Calculated properties

| compound | space group | system | method | remark | result |
|---|---|---|---|---|---|
| ferroelectric LiNbO3 | - | Fe_Nb center | DFT-HSE06 | this charge state isn't settled | distance from the Fe atom to its nearest neighbour, O (charge -2) 1.93 Å; displacement of the Fe atom from the lattice site (charge -2) 0.01 Å; distance from the Fe atom to its nearest neighbour, O (charge -3) 2.01 Å; displacement of the Fe atom from the lattice site (charge -3) 0.10 Å; distance from the Fe atom to its nearest neighbour, O (charge -5) 1.99 Å; displacement of the Fe atom from the lattice site (charge -5) 0.09 Å |
| Pb2ZrTiO6 | R3m, No. 160 | Fe_Pb center, substitutional site 3a, coordination number 9 with O ligands, mean bond length at the site 2.77 Å | DFT-HSE06 | - | distance from the Fe atom to its nearest neighbour, O (charge +3) 1.80 Å; displacement of the Fe atom from the lattice site (charge +3) 1.70 Å; distance from the Fe atom to its nearest neighbour, O (charge +2) 1.79 Å; displacement of the Fe atom from the lattice site (charge +2) 1.63 Å; distance from the Fe atom to its nearest neighbour, O (charge +1) 1.83 Å; displacement of the Fe atom from the lattice site (charge +1) 1.44 Å |
| orthorhombic PbZrO3 | - | Fe_Zr center | DFT-HSE06 | - | distance from the Fe atom to its nearest neighbour, O (charge -2) 2.03 Å; displacement of the Fe atom from the lattice site (charge -2) 0.07 Å; distance from the Fe atom to its nearest neighbour, O (charge -4) 2.00 Å; displacement of the Fe atom from the lattice site (charge -4) 0.53 Å |
| B-Nb2O5 | C2/c, No. 15 | Fe_Nb center | DFT-r2SCAN | this charge state isn't settled | distance from the Fe atom to its nearest neighbour, O (charge 0) 1.69 Å; displacement of the Fe atom from the lattice site (charge 0) 0.17 Å; distance from the Fe atom to its nearest neighbour, O (charge -3) 1.93 Å; displacement of the Fe atom from the lattice site (charge -3) 0.09 Å |